Sc₆HfSe₈ in Fm-3m was studied in r2SCAN meta-GGA, where its volume equals 21.3 Å³/atom.
HfSb₆SiTe₁₂ in P3m1 was studied in r2SCAN+rVV10, where its volume equals 32.8 Å³/atom.
Within HSEsol, Mg₁₅AlGe₁₆CSb₃₁ in P1 is found to have a volume of 29.6 Å³/atom.
Within r2SCAN+rVV10, Li3BiO4 in P42/mnm is found to have a volume of 9.9 Å³/atom.
Within r2SCAN meta-GGA, Hf₁₁Mn₂Os₈Ir₃ in P-3m1 is found to have a volume of 16.8 Å³/atom.
BaRh2P4 in Fddd was studied in r2SCAN meta-GGA, where its volume equals 18.8 Å³/atom.
ZnGa₂₃Nb₅PO₄₈ in P1 was studied in r2SCAN meta-GGA, where its volume equals 11.3 Å³/atom.
Be4ON2 in Fd-3m was studied in r2SCAN+rVV10, where its volume equals 6.9 Å³/atom.
Within r2SCAN meta-GGA, NbReO6 in R3 is found to have a volume of 13.7 Å³/atom.
Cr₃Fe in P4/mmm was studied in r2SCAN meta-GGA, where its volume equals 12.4 Å³/atom.
Ca₁₅Mg₆Sb₄As₂S₁₂ in C2/m was studied in r2SCAN+rVV10, where its volume equals 24.3 Å³/atom.
Fe₃Pt₅Si in P4/mmm was studied in r2SCAN meta-GGA, where its volume equals 14.5 Å³/atom.